amorphous-phase La2Hf2O7, reaction Hf-O + HF → Hf-F + H-O of one molecule with one Hf-O bond, at one typical bond by r2SCAN on r2SCAN+rVV10 geometries (remark: the same calculation in r2SCAN+rVV10 missed its lab check on reaction energies; a learned potential made the glass; the search is unsure in glasses with a metal; the attacked bond doesn't fully break) → Δ_rE relative to the infinitely separated molecule and glass, negative if exoergic -0.01 eV
Ni(CO)4* dissociation to Ni(CO)3* and CO* on Al–Ni-terminated NiAl(110) with an adlayer of 12.8 Al atoms nm⁻², A = 0.94 nm² by optB88-vdW//rev-vdW-DF2 (remark: this method puts whole depositions too far uphill; the surface itself rearranges; an adsorbed state may be short-lived) → surface reaction energy ΔE, each adsorbate in its own cell -0.35 eV
CHCHCHC* + O* -> CCHCHC* + OH* on Ir (100) by r2SCAN+rVV10//rev-vdW-DF2 (remark: not checked against measurements) → surface reaction energy ΔE, each adsorbate in its own cell -0.34 eV
the reaction Rh(CH2CHCH2)3* → Rh(CH2CHCH2)2* + CH2CHCH2* on Rh(100) by r2SCAN+rVV10//rev-vdW-DF2 (remark: this method puts whole depositions too far uphill; a bond is so stretched that an adsorbate may be little more than its pieces) → surface reaction energy ΔE, each adsorbate in its own cell -0.87 eV
transfer of one N(CH3)2 ligand from adsorbed Al(N(CH3)2)2(Me-amd) to the Al/Ru-terminated RuAl(110) surface to leave adsorbed Al(N(CH3)2)(Me-amd), Me-amd: N,N'-dimethylacetamidinate by optB88-vdW//rev-vdW-DF2 (remark: this method puts whole depositions too far uphill) → surface reaction energy ΔE, each adsorbate in its own cell -0.30 eV
elementary step Si3H8* → SiH3SiH2* + SiH3* over the Si termination of CoSi2(111) in the presence of preadsorbed chlorine (9.0 atoms/nm²), A = 1.12 nm² by optB88-vdW//rev-vdW-DF2 (remark: not checked against measurements; the surface itself rearranges; the layer rearranges into a higher form than its reference, and a lower one may exist; an adsorbed state may be short-lived; may include a further rebuilding of the surface) → surface reaction energy ΔE, each adsorbate in its own cell 1.83 eV
otherwise H-covered Ge(001)-2×1, reaction SnH2* → Sn* + H2(g) (elimination from an adsorbed fragment; the group's H leaves with one of its own H atoms) bridging neighbouring atoms of two dimers in one row (Ge and Ge), 2.56 nm² cell by r2SCAN+rVV10 (remark: not checked against measurements) → net reaction energy to the desorbed, separated products 0.05 eV, ΔE_rxn (adsorbed products, before desorption) 0.41 eV
MoOI3(ads) → MoI3(ads) + O(ads) on tetragonal MoSi2(110) (Mo/Si termination) by optB88-vdW//rev-vdW-DF2 (remark: this method puts whole depositions too far uphill) → surface reaction energy ΔE, each adsorbate in its own cell 0.25 eV
glassy SiO2 of low density, reaction Si-O + NH3 → Si-NH2 + H-O of one molecule with one Si-O bond, one typical bond, r = 1.63 Å, θ(Si–O–Si) = 136°, nearest neighbors of attacked Si: 4 O, of leaving O: 2 Si by r2SCAN on r2SCAN+rVV10 geometries (remark: the same calculation in r2SCAN+rVV10 missed its lab check on reaction energies; the glass is a bond-switching model) → Δ_rE relative to the infinitely separated molecule and glass, negative if exoergic 1.03 eV
reaction Al(dmap)(CH3)2* → Al(dmap)(CH3)* + CH3* on Al/Cu-terminated η2-CuAl(001) (axes b < c < a), dmap: 1-dimethylamino-2-propoxide by rev-vdW-DF2 (remark: this method puts whole depositions too far uphill) → surface reaction energy ΔE, each adsorbate in its own cell -0.21 eV
Co(CH2CHCH2)(CO)3* + H* -> Co(CO)3* + CH3CHCH2* on Co (0001) by optB88-vdW//rev-vdW-DF2 (remark: this method puts whole depositions too far uphill; a ligand is bound by another atom than usual) → surface reaction energy ΔE, each adsorbate in its own cell -0.24 eV
porous OSG low-k dielectric (SiCOH) with Si:CH3 = 3:2 (represented by Si27C18O45H54), reaction Si-O + CH3OH → Si-OCH3 + H-O of one molecule with one Si-O bond, single 1.61 Å bond picked for low TS energy, attacked Si 4-fold coordinated by O, leaving O 2-fold coordinated by Si, bond angle at that O 148° by r2SCAN+rVV10 (remark: this method missed its lab check on reaction energies; the glass is a bond-switching model) → Δ_rE relative to the infinitely separated molecule and glass, negative if exoergic -0.27 eV
reaction HfCpCl2* → HfCpCl* + Cl* on Si-terminated HfSi(210) (axes b < c < a) by RPBE//rev-vdW-DF2 (remark: this method puts whole depositions too far uphill) → surface reaction energy ΔE, each adsorbate in its own cell 0.38 eV
amorphous-phase GeS2, reaction S-S + HBr → S-Br + H-S of one molecule with one S-S bond, min. found across such bonds by r2SCAN+rVV10 (remark: this method missed its lab check on reaction energies; a learned potential made the glass) → Δ_rE relative to the infinitely separated molecule and glass, negative if exoergic -0.63 eV
splitting of SiF(CH3)3* into co-products SiF(CH3)2* and CH3* on the (111) face of platinum by RPBE//rev-vdW-DF2 (remark: not checked against measurements) → surface reaction energy ΔE, each adsorbate in its own cell -0.62 eV
β-Si3N4(0001) terminated with 6.0 NH2 and 6.0 NH groups per nm², reaction N-Zr(NEtMe)3* + NH3 + NH3 → N-Zr(NH2)(NEtMe)2* + HNEtMe + NH3 (co-reactant's ligand exchange; following N-H* + Zr(NEtMe)4 → N-Zr(NEtMe)3* + HNEtMe; the grafted Zr is bonded to one NH and one NH2 of the surface), simulation cell of area 1.50 nm² by HSE06-D3(BJ)//r2SCAN+rVV10 (remark: not checked against measurements) → ΔE from infinitely separated reactants to infinitely separated products 0.07 eV, energy of the separated products relative to the separated reactants for the best site identified -0.17 eV, reaction energy ΔE from non-interacting reactants to adsorbed products, desorption not included -0.30 eV, desorption energy of both products into the gas phase 0.37 eV
TiI4* + Si* → TiI3* + SiI* on the Si/Ti-terminated Ti5Si3(0001) surface by optB88-vdW//rev-vdW-DF2 (remark: this method puts whole depositions too far uphill; the program warned about an electronic state) → surface reaction energy ΔE, each adsorbate in its own cell -0.76 eV
amorphous ZrSiO4, reaction Zr-O + NH3 → Zr-NH2 + H-O of one molecule with one Zr-O bond, at one 2.24 Å bond picked as typical, with the attacked Zr bonded to 6 O, and the leaving O to 1 Si and 2 Zr at angles of 106° and 129° to the bond by rev-vdW-DF2 on r2SCAN+rVV10 geometries (remark: the same calculation in r2SCAN+rVV10 missed its lab check on reaction energies; a learned potential made the glass; other bonds change too; the search is unsure in glasses with a metal; the attacked bond doesn't fully break) → Δ_rE relative to the infinitely separated molecule and glass, negative if exoergic 1.22 eV
(110) surface of tantalum carrying 0.8 Cl per nm² on the terrace, etch step *TaO + *Cl → TaOCl(g) (the Ta is an adatom, and takes Cl from the terrace), cell area 1.23 nm² by r2SCAN+rVV10 (remark: not checked against measurements; the open-shell product is less sure) → energy change of reaction through to fully separated products 6.44 eV, desorption energy (E_des) of the gas-phase product 6.40 eV
OH-terminated α-Al2O3(0001) with a bridging-OH coverage of 15.3 per nm², reaction O-H* + (O)2SiHCl* → (O)3SiH* + HCl (later ligand exchange; following O-H* + SiHCl3 → O-SiHCl2* + HCl and then O-H* + O-SiHCl2* → (O)2SiHCl* + HCl; the grafted Si is bonded to two O of the surface), surface supercell of 1.37 nm² by RPBE//r2SCAN+rVV10 (remark: not checked against measurements) → net reaction energy to the desorbed, separated products 0.40 eV
the reaction HCOOH* → COOH* + H* on Ru(10-15) precovered with 1.2 dmbd per nm², 1.69 nm² cell, dmbd: 2,3-dimethylbutadiene by RPBE//rev-vdW-DF2 (remark: not checked against measurements; an adsorbed state may be short-lived) → surface reaction energy ΔE, each adsorbate in its own cell -0.69 eV
loss of one I atom from adsorbed BHI2 to the Mo(110) surface, leaving BHI* and I* by r2SCAN+rVV10//rev-vdW-DF2 (remark: not checked against measurements) → surface reaction energy ΔE, each adsorbate in its own cell -3.55 eV
the reaction Ru(cyclo[C(CHCH3)CHCHCHCH])* → Ru* + cyclo[C(CHCH3)CHCHCHCH]* on Ru/Si-terminated CsCl-type RuSi(110) precovered with 12.3 Si per nm², 0.97 nm² cell by RPBE//rev-vdW-DF2 (remark: this method puts whole depositions too far uphill; the surface itself rearranges) → surface reaction energy ΔE, each adsorbate in its own cell 0.03 eV
reaction Al(Me-amd)(CH3)2* → Al(CH3)2* + Me-amd* on Al/Cu-terminated θ-CuAl2(101), Me-amd: N,N'-dimethylacetamidinate by rev-vdW-DF2 (remark: this method puts whole depositions too far uphill) → surface reaction energy ΔE, each adsorbate in its own cell 0.19 eV
hydrogenated amorphous silicon, with 10% H (modelled as H12Si108), reaction Si-H + HCl → Si-Cl + H2 of one molecule with one Si-H bond, at one 1.49 Å bond picked for a low transition state, with the attacked Si bonded to H at 1.49, Si at 2.40, Si at 2.44 and Si at 2.47 Å, and the leaving H to 1 Si by PBE0-D3(BJ) on r2SCAN+rVV10 geometries (remark: the same calculation in r2SCAN+rVV10 missed its lab check on reaction energies; a learned potential made the glass; some cells of the glass have a lower form) → reaction energy (relative to the gas-phase molecule and pristine glass, by-product in the gas phase, negative if exothermic) -0.61 eV
Si(100)-(2×1), with one H on each dimer atom, etch step (*Si)2(*SiH)SiH + H(g) → (*Si)(*SiH)SiH2 + *Si• (H• breaking the Si-Si back bond; biaxially strained by -2%), 1.14 nm² cell by HSE06-D3(BJ)//r2SCAN+rVV10 (remark: not checked against measurements) → ΔE_rxn from isolated reactants to product -0.91 eV
reaction AlH(CH3)2* → AlH(CH3)* + CH3* on Al/Sc-terminated Al3Sc(111) precovered with 2.5 Me-amd per nm², 2.03 nm² cell, Me-amd: N,N'-dimethylacetamidinate by rev-vdW-DF2 (remark: this method puts whole depositions too far uphill) → surface reaction energy ΔE, each adsorbate in its own cell 0.13 eV
Al(CH3CH(CH2)CH3)I* → Al(CH3CH(CH2)CH3)* + I* on the Al-terminated D0_23-ZrAl3(110) surface by RPBE//rev-vdW-DF2 (remark: this method puts whole depositions too far uphill) → surface reaction energy ΔE, each adsorbate in its own cell -0.15 eV
fluorinated monoclinic HfO2(-111), with 18.3 F per nm², ligand transfer F* + CH3COOH → CH3COO* + HF, which hands CH3COO to a top Hf atom (originally bonded to 5 F and 3 O), 1.31 nm² cell by HSE06-D3(BJ)//r2SCAN+rVV10 (remark: not checked against measurements; other bonds change too; the ligand ends on another atom; the starting site has a lower form; the surface is metastable, as it has a lower form) → ΔE_r from isolated reactants to desorbed products -0.75 eV
H-covered Ge(001)-2×1, with its top layer of Si, reaction H* + H* → H2(g) (recombinative desorption) at neighbouring atoms of two dimers in one row (Si-H and Si-H), 2.56 nm² cell by RPBE//r2SCAN+rVV10 (remark: not checked against measurements) → net reaction energy to the desorbed, separated products 2.04 eV, ΔE_rxn (adsorbed products, before desorption) 2.08 eV, E_des of the gaseous product -0.04 eV
phosphosilicate glass with one P to eight Si (modelled as Si32P4O74), reaction P=O + HCl → P(Cl)-OH of one molecule with one P=O bond, mean over 3 typical bonds by r2SCAN on r2SCAN+rVV10 geometries (remark: the same calculation in r2SCAN+rVV10 missed its lab check on reaction energies; the glass is a bond-switching model; many such bonds gave no path) → Δ_rE relative to the infinitely separated molecule and glass, negative if exoergic 1.12 eV
clean hexagonal La2O3(0001), etch step COF2(g) → COF (on 1 La and 1 O) + F (on 3 La), with the surface's La-O formed (COF2 breaking its C-F bond), in-plane cell area of 1.20 nm² by rev-vdW-DF2//r2SCAN+rVV10 (remark: not checked against measurements) → ΔE_rxn from isolated reactants to product -2.36 eV